* SrAuSbSe3 in P21/m, (010) surface, 4.0 Å film: HISS (remark: doubtful) theoretical minimum direct band gap 0.203 eV